First-principles data

With MACE-MPA-0 (machine-learned potential), we obtain for Zr2Fe8SiGe3 (Amm2) a ΔHf of -0.3 eV atom⁻¹.
With MACE-MPA-0 (machine-learned potential), we obtain for Ag₃Pd₅ (Fmmm, No. 69) a ΔHf of 0.0 eV atom⁻¹.
With r2SCAN, we obtain for ordered Ga₀.₈Al₀.₂As (Cm, No. 8) a ΔHf of -0.5 eV atom⁻¹.
With PBEsol, we obtain for BaCaPb (Pnma) a ΔHf of -0.6 eV atom⁻¹.
Calculations on TiRhCoZn (F-43m) with PBEsol yield a ΔHf of -0.6 eV atom⁻¹.
With r2SCAN, we obtain for SnIrCa (P6̄2m, No. 189) a ΔHf of -0.6 eV atom⁻¹.
Calculations on ordered Hf₀.₅Zr₀.₅MoSi (Pmn2₁, No. 31) with LDA (remark: doubtful: it includes the strain energy of another functional's geometry) yield a ΔHf of -0.7 eV atom⁻¹.
Calculations on PbLiCsSe₂ (C2/m, No. 12) with r2SCAN+rVV10 yield a ΔHf of -1.1 eV atom⁻¹.
With LDA, we obtain for Cu₂AgMg₃ (P4/mmm, No. 123) (remark: doubtful: it includes the strain energy of another functional's geometry) a ΔHf of -0.1 eV atom⁻¹.
With r2SCAN, we obtain for TiW3N4 (Imm2) a ΔHf of -0.7 eV atom⁻¹.
With r2SCAN, we obtain for InIr₄Ca₂Ge₃ (P4̄m2, No. 115) a ΔHf of -0.6 eV atom⁻¹.
Calculations on U4SbPN4 (Cmmm) with PBEsol yield a ΔHf of -1.2 eV atom⁻¹.
With HSE06, we obtain for PtRu (R3̄m, No. 166) (remark: doubtful: it includes the strain energy of another functional's geometry) a ΔHf of 0.0 eV atom⁻¹.
With PET-MAD-S 1.6 (machine-learned potential), we obtain for Cd2SnPbP3Sb (P1) a ΔHf of -0.1 eV atom⁻¹.
With r2SCAN, we obtain for ordered Hf₁.₅Ti₀.₅MoC₂N (C2, No. 5) a ΔHf of -1.0 eV atom⁻¹.
With PBEsol, we obtain for InLuBa₂O₅ (Cm, No. 8) a ΔHf of -2.6 eV atom⁻¹.
Calculations on Ga2Te3 (Cc) with PET-OMat-S+D3(BJ) (machine-learned potential) yield a ΔHf of -0.3 eV atom⁻¹. Measurements on Ga2Te3 (α, F-43m) find a formation enthalpy of -239 kJ/mol, or -0.495 eV/atom.
Calculations on ordered SnS₀.₅Te₀.₅ (Pmc2₁, No. 26) with RPA@r2SCAN yield a ΔHf of -0.4 eV atom⁻¹.
With PBEsol, we obtain for Fe₉WVTi (R3m, No. 160) a ΔHf of -0.1 eV atom⁻¹.
With PBEsol, we obtain for ordered Ge₁.₅Si₁.₅C₄ (R3m, No. 160) a ΔHf of 0.3 eV atom⁻¹.
Calculations on LaZnAs2 (P4/nmm) with PBEsol yield a ΔHf of -0.8 eV atom⁻¹.
Calculations on ordered Cs₀.₅Rb₀.₅AuS₂ (P4/m, No. 83) with PET-MAD-S 1.6 (machine-learned potential) yield a ΔHf of -0.7 eV atom⁻¹.
With PET-OMat-S (machine-learned potential), we obtain for Ag₃Sc₂Mg₂ (R3̄m, No. 166) a ΔHf of -0.2 eV atom⁻¹.
Calculations on Zn₄Cd₂STe₂Se₃ (Cm, No. 8) with PET-OMat-S (machine-learned potential) yield a ΔHf of -0.6 eV atom⁻¹.